Computed values

We ran TASK on Rb2PdOSe (Imm2) and found that its CBM effective mass is 1.15 m₀.
We ran r²SCAN+D3(BJ)-ATM+SOC on Cu1 Mg4 Pt1 (I422) and found that its formation energy is -0.41 eV atom⁻¹.
We ran mBJ on calcium hexafluoroplumbate (CaPbF6) (R-3) (remark: doubtful) and found that its reciprocal of the direction-averaged inverse hole effective mass is 7.418 m₀.
We ran GGA-PBEsol on Cd1 Pb6 Se7 (I4/mmm) and found that its K0 is 53 GPa.
We ran rVV10 on Al3 Sn1 Ta2 (Fmmm) and found that its volume per atom is 22.3 A^3/atom.
When Zr2Au3 (P4/nmm) is calculated with r²SCAN, the density is 13.36 g/cm³, the average nearest-neighbor distance ⟨dNN⟩ is 2.898 Å, the lattice parameter along the a axis is 3.565 Å, the lattice constant c is 15.13 Å and the average distance from the Zr site to its 10 nearest neighbors is 2.987 Å.
We ran SevenNet-l3i5+D3(BJ) (machine-learned potential) on sulfur trioxide (SO3) (P21/c) ((001) plane strained biaxially by +2.25%, remaining dimensions unchanged) and found that its strain energy is 1.770 meV atom⁻¹ and its average in-plane normal stress (+ tensile, − compressive) is 0.878 GPa.
We ran GGA-PBEsol on Au2 Cr1 Pd1 (P4/mmm) (remark: without LO-TO splitting) and found that its highest-frequency Γ mode without LO–TO splitting is 209 cm^-1.
When Al2 Ga2 Y1 (I4/mmm) is calculated with GGA-PBEsol, the formation energy is -0.28 eV atom⁻¹.
We ran LDA on Ba1 O4 Sr1 (Cmmm) ((100) in-plane biaxial strain of -1%) and found that its strain energy is 1.909 meV atom⁻¹ and its average in-plane normal stress (+ tensile, − compressive) is -2.206 GPa.
We ran GGA-PBEsol on Ir1 La2 Ni2 (Immm) and found that its wavenumber of the lowest-lying optical phonon at the Brillouin zone centre (negative if imaginary) is 87.25 cm^-1, its λep is 0.878 and its conduction-electron mean free path at room temperature is 2.371 nm.
We ran PET-OMat-S (machine-learned potential) on chalcopyrite copper indium diselenide ((110) in-plane biaxial strain of +0.8%) and found that its wavenumber of the lowest-lying optical phonon at the Brillouin zone centre (negative if imaginary) is 54.95 cm^-1.